formula	symmetry	case	method	computed energy gap [eV]
ordered AlP$_{0.5}$As$_{0.5}$	#115	at p = 2 GPa	HSE12s	1.85
ordered RuAl$_{0.75}$In$_{2.25}$	#1	under biaxial strain of +1.2% in the (001) plane	TPSSh	0.29